formula & symmetry & case & theory & remark & top optical phonon [cm-1] \\
\hline
CoSnAl2 & Cmcm & - & PBEsol & without LO-TO splitting & 335 \\
C14H30Cl2N4O8 & P1, #1 & under 2 GPa pressure & PET-MAD-S 1.6+D3(BJ) (machine-learned potential) & without LO-TO splitting & 3484 \\
C2H6Hg2O6S2 & C2/c & at 4.5 GPa & MACE-MPA-0+D3(BJ) (machine-learned potential) & without LO-TO splitting & 3123 \\
Sn4Au2Ag & R-3m, #166 & - & PBEsol & without LO-TO splitting & 163 \\
Ga2MgS4 & R3m, #160 & - & SevenNet-0 (machine-learned potential) & without LO-TO splitting & 382 \\
Pd2Ga3 & P63/mmc & - & PET-OMat-S (machine-learned potential) & without LO-TO splitting & 183 \\
SnLu2Se & R-3m, #166 & - & HSE06 & without LO-TO splitting & 169 \\
pyrochlore Sc2Si2O7 & Fd-3m & - & rigid-ion Morse (force field) & without LO-TO splitting & 935 \\